## 1T-platinum ditelluride, +1% biaxial strain in the (0001) plane
LDA results
density of states within about 0.2 eV of the Fermi level: 0.434 states/eV per atom
energy relative to the unstrained cell: 2.547 meV/atom
mean in-plane stress, positive in tension: 1.713 GPa

## S1 Se3 Sn1 Ta1 (space group P3m1, no. 156)
HSE06 results
theoretical band gap: 0.00 eV

## Ca2SnO4 (calcium orthostannate) (space group Pbam, no. 55), -1.5% biaxial strain in the (001) plane
GGA-PBEsol results
energy relative to the unstrained cell: 4.970 meV/atom
mean in-plane stress, positive in tension: -3.969 GPa

## Al1 Cu2 Ti1 (space group Fm-3m, no. 225)
HSE06 results
density of states within about 0.2 eV of the Fermi level: 0.310 states/eV per atom
mean Fermi velocity: 6.976 10⁵ m/s

## MgZrCuRh (space group P-42m)
MACE-MPA-0 (machine-learned potential) results
bulk modulus: 101 GPa

## B1 C2 Re2 Sc2 (space group P1, no. 1)
r²SCAN results
density: 9.036 g/cm³
mean distance to the nearest neighbour: 2.097 Å
lattice constant a: 5.881 Å
lattice constant b: 6.287 Å
lattice constant c: 6.331 Å
mean distance from the Re site to its 4 nearest neighbours: 2.066 Å

## B2 IrAl (space group Pm-3m, no. 221), +1.5% biaxial strain in the (111) plane, other dimensions held
r²SCAN results
density of states within about 0.2 eV of the Fermi level: 0.290 states/eV per atom
energy relative to the unstrained cell: 10.84 meV/atom
mean in-plane stress, positive in tension: 8.305 GPa

## Al1 Bi2 O6 Ru1 (space group R-3m, no. 166)
AM05 results
density of states within about 0.2 eV of the Fermi level: 0.339 states/eV per atom
spin polarisation near the Fermi level: -80.70 %
largest spin moment on one atom: 0.750 μB

## Cd2 Mg2 Se3 Te1 (space group Pm, no. 6)
r²SCAN+D3(BJ)-ATM results
mean electron mass: 0.16 m_e

## In1 Nb2 Ni2 (space group P4/mbm, no. 127)
BEEF-vdW results
density of states within about 0.2 eV of the Fermi level: 0.923 states/eV per atom

## C (carbon) (space group I4/mmm, no. 139)
rVV10 results
density of states within about 0.2 eV of the Fermi level: 0.420 states/eV per atom
mean Fermi velocity: 7.717 10⁵ m/s

## Al2GeSe (space group I-42d), -0.8% biaxial strain in the (001) plane
LDA results
mean electron mass: 0.33 m_e